Simulation summary

formula & space group & functional & remark & result \\
\hline
YIrNiP$_2$ & I-4m2, no. 119 & HSE & - & calculated energy gap 0.00 eV \\
CaHfN$_2$ & P4/nmm, no. 129 & GGA-PBEsol & - & average volume per atom 15.5 Å³/atom \\
RuCu2 & Immm & HSE & doubtful: it includes the strain energy of another functional's geometry & heat of formation 0.36 eV/atom \\
Ba$_4$MgAl & P4/mmm, no. 123 & GGA-PBEsol & - & average volume per atom 43.8 Å³/atom \\